Simulation summary

| Compound | Symmetry | Theory | Remark | Drude plasma frequency for light polarized along c [eV] |
|---|---|---|---|---|
| tetragonal AlIn2Ti3 | P4/mmm | r²SCAN | doubtful | 2.167 |